Simulation summary

PBEsol run on TaNbC2 in No. 227 (remark: doubtful: it includes the strain energy of another functional's geometry) finished: energy relative to the P4/mmm ordering = -2.150 meV per atom
LDA run on pyrochlore Bi2Ru2O7, biaxial ε_∥ = -1%, (001) plane finished: V/N = 11.9 Å3/atom
PBE run on BeSc2P2Te in No. 187 finished: E_form = -0.80 eV per atom
PBEsol run on AlB2-type VB2 in No. 191, under uniaxial strain of -1.6% in the [1-100] direction finished: lowest optical phonon frequency at Γ (imaginary shown as negative) = 477.1 cm^-1
PBE run on Au2Ni3In2 in No. 8 finished: V/N = 16.9 Å3/atom
rev-vdW-DF2 run on SnO in No. 64 finished: m_h* (harmonic average over directions) = 0.882 m₀
HSEsol run on Hf2S3Se in No. 156, at 4 gigapascals finished: calculated minimum vertical band gap = 2.025 eV
GFN1-xTB (tight binding) run on SnSi3Ge4 in No. 115, under uniaxial strain of +0.8% in the [001] direction (remark: doubtful: the gap is so narrow that the bands may be inverted) finished: electron effective mass = 0.24 m₀
SevenNet-l3i5 (machine-learned potential) run on Sn2Si3C4Ge in No. 8 finished: bulk modulus = 142 GPa
PBE run on Sc2Ru3Fe3C2 in No. 115 finished: E_form = -0.22 eV per atom
LDA run on Pb2SrCl6 in No. 139 finished: E_form = -1.58 eV per atom
PBE run on Zr3HfO8 in No. 115, biaxial ε_∥ = +2.25%, (001) plane finished: strain energy per atom = 18.95 meV per atom, mean in-plane stress σ_∥ (positive = tensile) = 11.44 GPa
LDA run on La2Ag2Ti3O10 in I4/mmm, at 2.5 GPa finished: volume change = -1.584 %
LAK run on ScCu2InO4 in P2/m (remark: doubtful) finished: m_h* (harmonic average over directions) = 4.137 m₀
MACE-MPA-0 (machine-learned potential) run on La2LuAlO6 in No. 146 finished: C44 = 51.96 GPa, Poisson's ratio (Hill) = 0.330, longitudinal wave speed c_L in a polycrystal = 5.414 km s⁻¹, polycrystalline transverse sound velocity = 2.730 km s⁻¹, elastic Debye temperature θ_D = 377.9 K
PBEsol run on Cu4GeSiO8 in P3m1 finished: V/N = 10.5 Å3/atom